Simulation summary

Task: estimate the GGA-PBEsol result for the (010) surface of SrSnS2 in P21/m (8.3 Å film).
Answer: electron affinity χ 3.24 eV